Simulation summary

orthorhombic La₄NiPt₃ in Pmm2 / r2SCAN+rVV10 / mean density of states in a window of roughly ±0.4 eV centred on EF 0.721 states/eV per atom